Computed values

At the PBE0-D3(BJ)//ωB97X-D3(BJ) level, the dissociation of AlOI into AlI and O in the gas phase (remark: not checked against measurements) shows a bond dissociation energy D_0 of 4.25 eV.
At the ωB97M-V//ωB97X-D3(BJ) level, the gas-phase dissociation SiBr(OMe)2 → Si(OMe)2 + Br (remark: not checked against measurements) shows a bond dissociation energy D_0 of 1.84 eV.
According to PBE0-D3(BJ)//ωB97X-D3(BJ), the gas-phase dissociation SiF(OMe)2 → SiF(OMe) + OCH3 (remark: not checked against measurements) has a bond dissociation energy D_0 of 2.76 eV.
According to ωB97M-V//ωB97X-D3(BJ), the gas-phase dissociation GaHMeCl → GaHMe + Cl (remark: not checked against measurements) has a bond dissociation energy D_0 of 4.64 eV.
According to B2GP-PLYP-D3(BJ)//ωB97X-D3(BJ), the dissociation of HCOF into FCO and H in the gas phase (remark: not checked against measurements) has a bond dissociation energy D_0 of 4.21 eV.
According to CCSD(T)//ωB97X-D3(BJ), the gas-phase dissociation mmp → Me2CO + CH2OMe (parent molecule: 1-methoxy-2-methyl-2-propoxyl radical) (remark: not checked against measurements) has a bond dissociation energy D_0 of -0.02 eV.
According to ωB97M-V//ωB97X-D3(BJ), the dissociation of CF3SH into CF2SH and F in the gas phase (parent molecule: trifluoromethanethiol) (remark: not checked against measurements) has a bond dissociation energy D_0 of 5.22 eV.
According to r²SCAN-D4//ωB97X-D3(BJ), the gas-phase dissociation InBr3(NCMe) → InBr3 + MeCN (NCMe: acetonitrile) (remark: not checked against measurements) has a bond dissociation energy D_0 of 0.86 eV.
According to ωB97M-V//ωB97X-D3(BJ), the gas-phase dissociation Si(NMe2)3(OEt) → Si(NMe2)2(OEt) + NMe2 (remark: not checked against measurements) has a bond dissociation energy D_0 of 4.38 eV.
At the PBE0-D3(BJ)//ωB97X-D3(BJ) level, the gas-phase dissociation CH2NHMe → MeN=CH2 + H (parent molecule: methylaminomethyl radical) (remark: not checked against measurements) shows a bond dissociation energy D_0 of 1.61 eV.
At the r²SCAN-D4//ωB97X-D3(BJ) level, the dissociation of BCl2(AsH3) into BCl(AsH3) and Cl in the gas phase (remark: not checked against measurements; a ligand is only loosely held, with no true bond) shows a bond dissociation energy D_0 of 4.28 eV.
According to r²SCAN-D4//ωB97X-D3(BJ), the gas-phase dissociation GaMe2(vinyl) → GaMe2 + C2H3 (remark: not checked against measurements) has a bond dissociation energy D_0 of 3.35 eV.
According to ωB97M-V//ωB97X-D3(BJ), Se(SH) → Se + SH (gas phase) (remark: not checked against measurements) has a bond dissociation energy D_0 of 2.68 eV.
At the PBE0-D3(BJ)//ωB97X-D3(BJ) level, the gas-phase dissociation Al(tBu)Cl2 → Al(tBu)Cl + Cl (remark: not checked against measurements) shows a bond dissociation energy D_0 of 4.91 eV.
According to B2GP-PLYP-D3(BJ)//ωB97X-D3(BJ), the gas-phase dissociation FeCpEt(CO) → FeEt(CO) + Cp (remark: not checked against measurements; a ground state's spin is unsure; spin-contaminated) has a bond dissociation energy D_0 of 3.61 eV.
At the B2GP-PLYP-D3(BJ)//ωB97X-D3(BJ) level, the dissociation of MoClBr2 into MoClBr and Br in the gas phase (remark: not checked against measurements) shows a bond dissociation energy D_0 of 3.42 eV.
At the r²SCAN-D4//ωB97X-D3(BJ) level, the gas-phase dissociation TaMe5 → TaMe4 + CH3 (remark: not checked against measurements; a structure keeps a stray imaginary mode) shows a bond dissociation energy D_0 of 2.25 eV.
According to r²SCAN-D4//ωB97X-D3(BJ), the gas-phase dissociation BMe(AsH3) → B(AsH3) + CH3 (remark: not checked against measurements; a ground state's spin is unsure) has a bond dissociation energy D_0 of 3.42 eV.
According to PBE0-D3(BJ)//ωB97X-D3(BJ), the reaction Te(OH)2(g) → Te(OH)(g) + OH(g) (remark: not checked against measurements) has a bond dissociation energy D_0 of 2.77 eV.
According to ωB97M-V//ωB97X-D3(BJ), the gas-phase dissociation Ta(NtBu)(OH) → Ta(NtBu) + OH (remark: not checked against measurements; spin-contaminated) has a bond dissociation energy D_0 of 5.12 eV.
At the PBE0-D3(BJ)//ωB97X-D3(BJ) level, the gas-phase dissociation Al(MeCp)Me → AlMe + MeCp (remark: not checked against measurements) shows a bond dissociation energy D_0 of 2.07 eV.
At the B2GP-PLYP-D3(BJ)//ωB97X-D3(BJ) level, the gas-phase dissociation SiHMeCl → SiMeCl + H (remark: not checked against measurements) shows a bond dissociation energy D_0 of 2.43 eV.
At the ωB97M-V//ωB97X-D3(BJ) level, the gas-phase dissociation NiF(dmap) → Ni(dmap) + F (dmap: 1-dimethylamino-2-propoxo) (remark: not checked against measurements) shows a bond dissociation energy D_0 of 5.28 eV.
At the B2GP-PLYP-D3(BJ)//ωB97X-D3(BJ) level, the gas-phase dissociation Ga(SMe)3 → Ga(SMe)2 + SMe (remark: not checked against measurements) shows a bond dissociation energy D_0 of 3.35 eV.
According to CCSD(T)//ωB97X-D3(BJ), the gas-phase dissociation SiMe2(SH) → SiMe(SH) + CH3 (remark: not checked against measurements) has a bond dissociation energy D_0 of 2.18 eV.
According to PBE0-D3(BJ)//ωB97X-D3(BJ), the reaction MoBr(CO)2(g) → MoBr(CO)(g) + CO(g) (remark: not checked against measurements; a ground state's spin is unsure) has a bond dissociation energy D_0 of 1.45 eV.
At the CCSD(T)//ωB97X-D3(BJ) level, the dissociation of OsOCl3 into OsCl3 and O in the gas phase (remark: not checked against measurements; some of this molecule's thresholds have a large triples correction) shows a bond dissociation energy D_0 of 5.15 eV.
At the PBE0-D3(BJ)//ωB97X-D3(BJ) level, the gas-phase dissociation ZnMe(OCH2CF3) → Zn(OCH2CF3) + CH3 (remark: not checked against measurements) shows a bond dissociation energy D_0 of 3.13 eV.
According to r²SCAN-D4//ωB97X-D3(BJ), the gas-phase dissociation Ru(CO)4(thf) → Ru(CO)3(thf) + CO (thf: tetrahydrofuran) (remark: not checked against measurements) has a bond dissociation energy D_0 of 1.26 eV.
According to PBE0-D3(BJ)//ωB97X-D3(BJ), the dissociation of CHF2I into CF2I and H in the gas phase (remark: not checked against measurements) has a bond dissociation energy D_0 of 3.99 eV.
According to ωB97M-V//ωB97X-D3(BJ), the gas-phase dissociation Me2O → OCH3 + CH3 (parent molecule: dimethyl ether) (remark: not checked against measurements) has a bond dissociation energy D_0 of 3.49 eV.
According to CCSD(T)//ωB97X-D3(BJ), the gas-phase dissociation AlH3(OMe2) → AlH2(OMe2) + H (remark: not checked against measurements) has a bond dissociation energy D_0 of 3.74 eV.